Formula	Symmetry	Case	Theory	Remark	Result	measured
NiPt	R-3m	-	PW91	-	magnetic moment 0.5 μB/atom	NiPt (disordered, Fm-3m): saturation moment per atom = 0.25 μB (disordered, vibrating sample magnetometer)
FePtNi2 intermetallic	No. 25	-	RPBE	-	E_form -0.2 eV per atom	-
IrPd2NiGe2	P-4m2	+1.2% uniaxial strain along [100]	PBE	-	density of states N(E) averaged over approximately E_F ± 0.2 eV 0.419 states/eV per atom; E(ε) − E(0) 0.792 meV atom⁻¹; σ_uniaxial (tensile > 0) 1.234 GPa	-
aluminum nitride AlN	-	under uniaxial strain of +1% in the [1-100] direction	PBEsol	-	theoretical minimum direct energy gap 4.038 eV	unstrained AlN (P63mc): band gap = 6.02 eV
magnesium zinc oxide Mg2ZnO3	No. 71	-	GW (G0W0@PBEsol)	-	theoretical energy band gap 4.7 eV	-
VAsO5	No. 31	-	PBE+D3(BJ)	-	d_max from O to its first coordination shell 2.015 Å	-
indium gallium phosphide InGa2P3	No. 146	under 4.5 GPa pressure	revPBE	-	directionally averaged hole effective mass (harmonic mean) 0.233 m_e	-
SrCaSTe	No. 160	under uniaxial strain of +1% in the [0001] direction	PBE	-	mean lateral strain ε_lat -0.278 %	-
SnSiO4	No. 65	-	SevenNet-l3i5 (machine-learned potential)	-	average volume per atom 10 A^3/atom	-
SnGeSe2	Pm	+1.2% shear strain between [001] and [010]	LDA	-	E(ε) − E(0) 0.153 meV atom⁻¹; shearing stress (τ) 0.169 GPa	-
magnesium mercury sulfide MgHgS2	No. 160	-	PET-MAD-S 1.6 (machine-learned potential)	-	bulk elastic modulus 56 GPa	-
1T'-TaTe2	-	-	PET-OMAD-S (machine-learned potential)	doubtful: it includes the strain energy of another functional's geometry	E_form -0.4 eV per atom	-
BiInS2Te	Imm2	at 4 GPa	PBE	-	effective mass of electrons 0.33 m_e	-
hafnium zirconium oxide HfZr3O8	No. 25	under biaxial strain of +3% in the (001) plane, other dimensions fixed	PBE	-	E(ε) − E(0) 33.76 meV atom⁻¹; average in-plane normal stress (+ tensile, − compressive) 14.97 GPa	-
SnGe3Si2N8	No. 6	-	PBEsol	-	effective mass of electrons 0.31 m_e	-
Ru3Ir2Co intermetallic	No. 12	ε_biax = +0.5% in the (100) plane	LDA	-	density of states N(E) averaged over approximately E_F ± 0.2 eV 1.063 states/eV per atom; max. atomic spin moment m_s 0.001 Bohr magnetons	-